Simulation summary

PBEsol on HSE06 geometries run on 4H-silicon carbide (P63mc), C-P pair (C_{Si}–P_{Si}), 4H polytype, charge 0, spin 1/2, on the quasi-cubic site of Si and the quasi-cubic site of Si, about C1 symmetry, nucleus: C with 1 P at 1.71 Å and 2 Si at 1.82 to 1.83 Å, 2.64 Å from the atom with the most spin (remark: this charge is never the stable one) finished: ¹³C Fermi contact term a = 43.4 MHz, ¹³C anisotropic hyperfine parameter b (A∥ = a + 2b) = 3.73 MHz, spin density integrated over the atom's Voronoi cell = 0.046 electrons
r2SCAN on HSE06 geometries run on C (Fd-3m), S on C's site, charge +1, spin 1/2, about C3v symmetry, nucleus: C with 4 C at 1.54 to 1.56 Å, 2.94 Å from the atom with the most spin, mean of 3 alike (remark: in a test radical the isotropic part was over 25% off the all-electron value) finished: ¹³C Fermi contact term a = 29.8 MHz, ¹³C anisotropic hyperfine parameter b (A∥ = a + 2b) = 0.94 MHz